{"compound": "Ra₂AcNbO₆", "space_group": "#148", "method": "HSE06", "calculated minimum direct energy gap [eV]": 4.71, "density [g/cm3]": 8.39, "ΔE vs. competing phases [meV per atom]": 15}